Calculated properties

1. IrRhNi2Al4 (P4/mmm): PBEsol bulk modulus B0 199 GPa
2. ScInN2 (Pmma): PBEsol bulk modulus B0 194 GPa
3. Zr4SeS3 (I4mm): MACE-MPA-0 (machine-learned potential) bulk modulus B0 90 GPa
4. Zr3Co8In (P3m1): PBEsol bulk modulus B0 188 GPa